r²SCAN gives an O vacancy near the interface of monoclinic HfO2(001) on amorphous SiO2 (2.2 Å into the amorphous SiO2 from interface 1, total charge 0, reaction: Si-Si + H2O → Si-OH + H-Si) (remark: one path at one site in one model; an end point may not be fully relaxed; may include a change elsewhere in the stack; not checked against measurements) a reaction energy ΔEr (EFS − EIS) of -1.09 eV.